Calculated properties

bare (110) face of molybdenum, reaction Ru(EtCp)2 → C14H17Ru* + H* (by C-H scission; Ru(EtCp)2 = bis(ethylcyclopentadienyl)ruthenium) at a full inhibitor layer of acetylacetone (enol) (bound by Hacac → C5H7O2* + ½ H2; 3.3 per nm²), simulation cell cross-section 1.54 nm² by r2SCAN+rVV10 -> reacting C-H distance at the transition state 1.68 Å, reacting H-Mo distance at the transition state 1.79 Å, reacting C-Mo distance at the transition state 3.08 Å
bare (111) face of copper, reaction Ru(EtCp)2 → C14H17Ru* + H* (by C-H scission; Ru(EtCp)2 = bis(ethylcyclopentadienyl)ruthenium) at a full inhibitor layer of 1,3-dimethylimidazol-2-ylidene (bound by IMe → C5H7N2* + ½ H2; 3.4 per nm²), simulation cell cross-section 1.48 nm² by r2SCAN+rVV10 (remark: an unconfirmed saddle; the inhibitors move aside, over an unknown barrier) -> reacting C-H distance at the transition state 1.69 Å, reacting H-Cu distance at the transition state 1.81 Å, reacting C-Cu distance at the transition state 2.22 Å